compound & system & functional & remark & Ek(projectile) at t = 0.7 fs [eV] & Ek(projectile) at t = 4.1 fs [eV] & Ek(projectile) at t = 7.5 fs [eV] & Ek(projectile) at t = 11 fs [eV] & Ek(projectile) at t = 14.5 fs [eV] & Ek(projectile) at t = 19.5 fs [eV] \\
\hline
fluorinated (-111) facet of m-HfO2 carrying 18.3 F per nm² & one impact of a neutral 75 eV Ar atom, incident along the normal, aimed at a point 0.1 Å from the middle of the widest gap between the top atoms, on a line that passes 1.73 Å from F 1.0 Å above the top and 1.85 Å from F 0.3 Å above the top, slab at 0 K, depths below the host's highest atom, negative above it & r2SCAN molecular dynamics & one trajectory, not a mean & 75.03 & 75.01 & 74.61 & 72.48 & 62.88 & 10.31 \\